DFT results

Calculations on a neutral yttrium vacancy defect in Mn$_3$Y$_3$S$_8$ (space group R-3m, No. 166) (28 atoms per supercell) with PBEsol (remark: not the ground state) yield a density of electronic states g(E) within roughly 0.4 eV on either side of the Fermi level of 0.328 states/eV per atom, a near-E$_F$ spin polarization of 89.96 %, a net μ$_{spin}$ per cell of 25 Bohr magnetons and a largest local magnetic moment (spin contribution) of 3.915 Bohr magnetons.
With PET-OMat-S (machine-learned potential), we obtain for Zr4Co3NiSi4 (space group Pm) a Voigt–Reuss–Hill shear modulus of 87.56 GPa, a Young's modulus (Voigt–Reuss–Hill average) of 221.5 GPa, a maximum zone-centre phonon frequency ω$_{max}$ of the modelled cell of 394.2 cm-1, a ΔE$_{mix}$ vs. Pnma ZrCoSi and Pnma ZrNiSi of 6.875 meV/atom, an isotropic Poisson ratio (VRH) of 0.265 and a longitudinal sound velocity v$_l$ (polycrystalline) of 6.428 km s⁻¹.
Calculations on the (001) face of TiHfN (space group C2/m, No. 12) (thickness t = 4.8 Å) with PBEsol+DMFT yield a maximum long-time d-shell magnetic moment in the paramagnetic phase of 0.145 Bohr magnetons, an instantaneous d-shell moment (maximum over sites) of 1.479 Bohr magnetons and a quasiparticle mass renormalisation of 1.109.
Calculations on the (11-20) face of In$_5$NAs$_3$Sb (space group R3m, No. 160) (thickness t = 6.3 Å) with HSE06 yield a calculated minimum vertical band gap of 1.146 eV.
Calculations on a lanthanum-on-lutetium substitution in MoLuO$_4$ (space group C2/c, No. 15) (sublattice concentration 1/4) with PBEsol yield a density of electronic states g(E) within roughly 0.4 eV on either side of the Fermi level of 0.325 states/eV per atom, a near-E$_F$ spin polarization of 68.30 %, a net μ$_{spin}$ per cell of 3.895 Bohr magnetons and a largest local magnetic moment (spin contribution) of 0.432 Bohr magnetons.
Calculations on a phosphorus-on-selenium substitution (next to 3 Cu and 1 Mn) in WMnCu$_6$Se$_8$ (space group P-4m2, No. 115) (sublattice concentration 1/16) with r²SCAN+rVV10 yield a net μ$_{spin}$ per cell of 5 Bohr magnetons and a largest local magnetic moment (spin contribution) of 3.551 Bohr magnetons.
With r²SCAN, we obtain for a neutral nitrogen vacancy defect (next to 3 Mo and 1 W) in ordered TaW$_{1.5}$Mo$_{0.5}$N$_3$ (space group P3m1, No. 156) (48 atoms per supercell) an average displacement of first-nearest-neighbor atoms away from the defect site of -0.163 angstrom and a displacement d$_{max}$ of the most displaced host atom of 0.194 angstrom.
Calculations on a neutral palladium vacancy defect in ordered Pd$_2$ZnSn$_{0.5}$Ge$_{0.5}$ (space group P4/mmm, No. 123) (32-atom cell, chemical potentials of the pure elements) with HSE06 (remark: doubtful: it includes the strain energy of another functional's geometry) yield an E$_{form}$ of 1.30 eV.